Computed values

With GFN1-xTB (tight binding), we obtain for Si4GeSn3 (space group Pmm2) (at 2 GPa) a volume per atom of 25 Å³/atom.